DFT results

At the HSE06 level, B on Ga's site next to a vacancy of Ga in zinc-blende GaAs (F-43m) (charge -1, spin 1, about Cs symmetry) shows a net spin magnetization summed over all As sites of 1.73 electrons, a net spin magnetization summed over all B sites of 0.01 electrons and a net spin magnetization summed over all Ga sites of 0.26 electrons.